We ran HSE06 on monoclinic KNdCuWO6 (P21) (remark: 4f levels left out) and found that its calculated band gap is 3.77 eV.
We ran HSE06 on WSi2P4 (P63/mmc) and found that its calculated band gap is 1.10 eV.
When half-Heusler YPdSb is calculated with HSE06, the calculated band gap is 0.43 eV.
We ran r2SCAN on Ti3Mo4 (R-3m) and found that its calculated band gap is 0.00 eV.
When FrTaTeO6 (Imma) is calculated with r²SCANh, the calculated band gap is 4.00 eV.
When orthorhombic CoSbSe (Pbca) is calculated with HSE06, the calculated band gap is 1.09 eV.
When Hf6BiN2 (P-31m) is calculated with r2SCAN, the calculated band gap is 0.00 eV.
We ran r²SCAN+rVV10 on tetragonal barium tantalum oxide Ba2Ta2O7 (I4/mmm) and found that its calculated band gap is 2.75 eV.
When Na2ZnSiO4 (Pc) is calculated with DD-r²SCANH with spin-orbit coupling, the calculated band gap is 7.37 eV.
When rhombohedral NaLiSiB3 (R-3m) is calculated with HSE06, the calculated band gap is 1.38 eV.
We ran r2SCAN on hexagonal magnesium titanium carbide Mg3Ti2C (P63/mmc) and found that its calculated band gap is 0.00 eV.
We ran r2SCAN on HfAl2Si (I-4m2) and found that its calculated band gap is 0.00 eV.
We ran r2SCAN on monoclinic rubidium copper palladium selenide RbCuPdSe5 (P21/m) and found that its calculated band gap is 1.13 eV.
We ran r2SCAN on tetragonal Pt-Au compound Pt5Au4 (I4/mmm) and found that its calculated band gap is 0.00 eV.
We ran HSE06 on Bi4Sb3Br21 (R-3) and found that its calculated band gap is 3.21 eV.
When rhombohedral Sc2(CN2)3 (R-3c) is calculated with GW (G₀W₀@r²SCAN), the calculated band gap is 5.58 eV.
When orthorhombic potassium thallium oxide K5Tl3O (Immm) is calculated with HSE06, the calculated band gap is 0.54 eV.
When BaLaMgAsO6 (P42/mmc) is calculated with r2SCAN, the calculated band gap is 3.42 eV.
We ran HSE06 on tetragonal Sr2CaHgMo4O16 (P-4) and found that its calculated band gap is 3.49 eV.
When inverse spinel CoGa2O4 (Imma) is calculated with HSE06, the calculated band gap is 2.62 eV. In experiments on CoGa2O4 (Fd-3m), the optical gap is 3.55 eV (single crystal, melt-grown bulk, ellipsometry).
We ran HSE06 on tetragonal RbNa2Th6Mg8P8N6H (I4/mmm) and found that its calculated band gap is 1.91 eV.
We ran HSE06 on Ag2CuAsO4 (P1) and found that its calculated band gap is 1.07 eV.
When trigonal Mg3TeSe2 (P-3m1) is calculated with DD-r²SCANH with spin-orbit coupling, the calculated band gap is 1.48 eV.
We ran HSE06 on tetragonal cesium magnesium arsenide CsMg4As3 (P4/mmm) and found that its calculated band gap is 1.81 eV.